Simulation summary

According to transition-state theory on rev-vdW-DF2//r2SCAN+rVV10, the reaction [C6H5N]H* + Ru(EtCp)2 → [C6H5N]Ru(EtCp)* + EtCpH (Ru(EtCp)2 = bis(ethylcyclopentadienyl)ruthenium) at a full inhibitor layer of aniline (bound by aniline + OH* → C6H6N* + H2O; 4.5 per nm²), less one molecule per cell, on amorphous Al2O3 with 7.2 OH per nm² (1.11 nm² cell, gas at 10 Pa) (remark: not checked against measurements; a higher saddle may lie on the way; crowded by its periodic images; one patch of a glass that a learned potential made; the slab has a lower form; with estimated vibrations) has a log10 of the site-normalised net rate (s⁻¹) at 150 °C, parallel reactions not considered of -41.3, a log10 of the site-normalised net rate (s⁻¹) at 250 °C, parallel reactions not considered of -33.9 and a log10 of the site-normalised net rate (s⁻¹) at 350 °C, parallel reactions not considered of -28.9.

At the transition-state theory on optB88-vdW//r2SCAN+rVV10 level, the reaction MoO2Cl2 → MoO2Cl* + Cl* at a full inhibitor layer of aniline (bound by aniline → C6H6N* + ½ H2; 2.0 per nm²) on clean W(110) (cell footprint 1.48 nm², gas pressure set to 10 Pa) (remark: not checked against measurements; an unconfirmed saddle; the product can fall back, so it assumes a further step that takes 1 s; with estimated vibrations) shows a log10 of the site-normalised net rate (s⁻¹) at 250 °C, parallel reactions not considered of 3.6, a log10 of the site-normalised net rate (s⁻¹) at 400 °C, parallel reactions not considered of 2.8 and a log10 of the site-normalised net rate (s⁻¹) at 550 °C, parallel reactions not considered of 2.3.

At the transition-state theory on r2SCAN+rVV10 level, the reaction Ru(EtCp)2 → C14H17Ru* + H* (by C-H scission; Ru(EtCp)2 = bis(ethylcyclopentadienyl)ruthenium) at a full inhibitor layer of butanethiol (bound by BuSH → C4H9S* + ½ H2; 6.1 per nm²), less one molecule per cell, on clean Cu(111) (cell footprint 1.48 nm², gas pressure set to 10 Pa) (remark: not checked against measurements; an unconfirmed saddle; assumes that the H is carried off; with estimated vibrations) shows a log10 of the site-normalised net rate (s⁻¹) at 150 °C, parallel reactions not considered of -18.6, a log10 of the site-normalised net rate (s⁻¹) at 250 °C, parallel reactions not considered of -15.2 and a log10 of the site-normalised net rate (s⁻¹) at 350 °C, parallel reactions not considered of -12.8.

According to transition-state theory on optB88-vdW//r2SCAN+rVV10, the reaction MoCl5 → MoCl4* + Cl* at a full inhibitor layer of 3-hexyne (bound by hexyne → C6H9* + ½ H2; 3.2 per nm²), less one molecule per cell, on clean Ru(0001) (cell footprint 1.57 nm², gas pressure set to 10 Pa) (remark: not checked against measurements; an unconfirmed saddle; its electronic state is in doubt; with estimated vibrations) has a log10 of the site-normalised net rate (s⁻¹) at 250 °C, parallel reactions not considered of 4.1, a log10 of the site-normalised net rate (s⁻¹) at 400 °C, parallel reactions not considered of 4.1 and a log10 of the site-normalised net rate (s⁻¹) at 550 °C, parallel reactions not considered of 4.0.

At the transition-state theory on ωB97M-V//r2SCAN+rVV10 level, the reaction O-[C4H12NSi]* + Hf(NEtMe)4 → O-Hf(NEtMe)3* + [C4H12NSi]NEtMe (Hf(NEtMe)4 = tetrakis(ethylmethylamido)hafnium) at a full inhibitor layer of bis(dimethylamino)dimethylsilane (bound by SiMe2(NMe2)2 + H* → SiC4H12N* + C2H7N; 1.7 per nm²) on amorphous HfO2 with 6.7 OH per nm² (1.19 nm² cell, gas at 10 Pa) (remark: not checked against measurements; a higher saddle may lie on the way; from a constrained structure, not a true saddle; one patch of a glass that a learned potential made; other bonds change too; the true top may be higher; with estimated vibrations) shows a log10 of the site-normalised net rate (s⁻¹) at 150 °C, parallel reactions not considered of -15.1, a log10 of the site-normalised net rate (s⁻¹) at 250 °C, parallel reactions not considered of -13.3 and a log10 of the site-normalised net rate (s⁻¹) at 350 °C, parallel reactions not considered of -12.0.

At the transition-state theory on rev-vdW-DF2//r2SCAN+rVV10 level, the reaction N-H* + MoCl5 → N-MoCl4* + HCl at a full inhibitor layer of HCOOH (bound by HCOOH + NH2* → CHO2* + NH3; 4.3 per nm²) on NH<sub>2</sub>/NH-terminated amorphous Si<sub>3</sub>N<sub>4</sub> (4.3 NH<sub>2</sub>/nm², 4.3 NH/nm²) (cell footprint 1.16 nm², gas pressure set to 10 Pa) (remark: not checked against measurements; its edge-sharing tetrahedra may be unusually reactive; one patch of a glass that a learned potential made; the slab has a lower form; with estimated vibrations) shows a log10 of the site-normalised net rate (s⁻¹) at 250 °C, parallel reactions not considered of -2.8, a log10 of the site-normalised net rate (s⁻¹) at 400 °C, parallel reactions not considered of -2.3 and a log10 of the site-normalised net rate (s⁻¹) at 550 °C, parallel reactions not considered of -2.0.

According to transition-state theory on HSE06-D3(BJ)//r2SCAN+rVV10, the reaction O-H* + HfCp2Me2 → O-Hf(C5H5)2Me* + CH4 (HfCp2Me2 = bis(cyclopentadienyl)dimethylhafnium) on amorphous SiO<sub>2</sub> with 4.1×10¹⁴ OH/cm² (cell footprint 1.45 nm², gas pressure set to 10 Pa) (remark: r2SCAN+rVV10 missed its lab check on sticking probabilities; a lower path may exist; one patch of a glass that a learned potential made; the slab has a lower form) has a log10 of the site-normalised net rate (s⁻¹) at 150 °C, parallel reactions not considered of 4.1, a log10 of the site-normalised net rate (s⁻¹) at 250 °C, parallel reactions not considered of 4.1, a log10 of the site-normalised net rate (s⁻¹) at 350 °C, parallel reactions not considered of 4.0 and a log10 of the site-normalised net rate (s⁻¹) at 450 °C, parallel reactions not considered of 3.7.

At the transition-state theory on rev-vdW-DF2//r2SCAN+rVV10 level, the reaction [C5H7O2]* + Mo(PhEt)2 → [C5H7O2]Mo(PhEt)* + PhEt (Mo(PhEt)2 = bis(ethylbenzene)molybdenum) at a full inhibitor layer of acetylacetone (enol) (bound by Hacac → C5H7O2* + ½ H2; 3.3 per nm²) on clean Mo(110) (cell footprint 1.54 nm², gas pressure set to 10 Pa) (remark: not checked against measurements; from a constrained structure, not a true saddle; the true top may be higher; with estimated vibrations) shows a log10 of the site-normalised net rate (s⁻¹) at 150 °C, parallel reactions not considered of -18.3, a log10 of the site-normalised net rate (s⁻¹) at 250 °C, parallel reactions not considered of -14.5 and a log10 of the site-normalised net rate (s⁻¹) at 350 °C, parallel reactions not considered of -12.0.

At the transition-state theory on r2SCAN+rVV10 level, the reaction Si-H* + HfCl4 → Si-HfCl3* + HCl on H-terminated 4H-SiC(0001) (one H per surface Si atom) (cell footprint 0.98 nm², gas pressure set to 10 Pa) (remark: this method missed its lab check on sticking probabilities; on the hexagonally stacked one of this polytype's two terraces; with estimated vibrations) shows a log10 of the site-normalised net rate (s⁻¹) at 150 °C, parallel reactions not considered of -31.1, a log10 of the site-normalised net rate (s⁻¹) at 250 °C, parallel reactions not considered of -25.2, a log10 of the site-normalised net rate (s⁻¹) at 350 °C, parallel reactions not considered of -21.2 and a log10 of the site-normalised net rate (s⁻¹) at 450 °C, parallel reactions not considered of -18.3.

According to transition-state theory on rev-vdW-DF2//r2SCAN+rVV10, the reaction BuPO3H2 → O2P(OH)Bu* + H* (by O-H scission; BuPO3H2 = butylphosphonic acid) on amorphous Ta2O5 with 4.7 OH per nm² (1.27 nm² cell, gas at 10 Pa) (remark: this method missed its lab check on sticking probabilities; one patch of a glass that a learned potential made; the product can fall back, so it assumes a further step that takes 1 s; the slab has a lower form; with estimated vibrations) has a log10 of the site-normalised net rate (s⁻¹) at 150 °C, parallel reactions not considered of -2.9, a log10 of the site-normalised net rate (s⁻¹) at 250 °C, parallel reactions not considered of -2.2, a log10 of the site-normalised net rate (s⁻¹) at 350 °C, parallel reactions not considered of -2.7 and a log10 of the site-normalised net rate (s⁻¹) at 450 °C, parallel reactions not considered of -4.5.

According to transition-state theory on r2SCAN+rVV10, the reaction Ru(tmm)(CO)3 → Ru(tmm)(CO)2* + CO* (Ru(tmm)(CO)3 = tricarbonyl(trimethylenemethane)ruthenium) at a full inhibitor layer of trichloro(propyl)silane (bound by Si(nPr)Cl3 → SiC3H7Cl2* + Cl*; 1.7 per nm²) on clean TiN(100) surface (cell footprint 1.78 nm², gas pressure set to 10 Pa) (remark: not checked against measurements; from a constrained structure, not a true saddle; the product can fall back, so it assumes a further step that takes 1 s; with estimated vibrations) has a log10 of the site-normalised net rate (s⁻¹) at 150 °C, parallel reactions not considered of -7.5, a log10 of the site-normalised net rate (s⁻¹) at 250 °C, parallel reactions not considered of -7.7 and a log10 of the site-normalised net rate (s⁻¹) at 350 °C, parallel reactions not considered of -8.6.

At the transition-state theory on HSE06-D3(BJ)//r2SCAN+rVV10 level, the reaction Ru(chd)(CO)3 → Ru(chd)(CO)2* + CO (Ru(chd)(CO)3 = tricarbonyl(1,3-cyclohexadiene)ruthenium) on AlN(0001), with NH2 on three in four of the top Al atoms and NH3 on the rest (1.00 nm² cell, gas at 10 Pa) (remark: r2SCAN+rVV10 missed its lab check on sticking probabilities; the polar slab has an unscreened field) shows a log10 of the site-normalised net rate (s⁻¹) at 150 °C, parallel reactions not considered of -16.9, a log10 of the site-normalised net rate (s⁻¹) at 250 °C, parallel reactions not considered of -13.7, a log10 of the site-normalised net rate (s⁻¹) at 350 °C, parallel reactions not considered of -11.5 and a log10 of the site-normalised net rate (s⁻¹) at 450 °C, parallel reactions not considered of -9.9.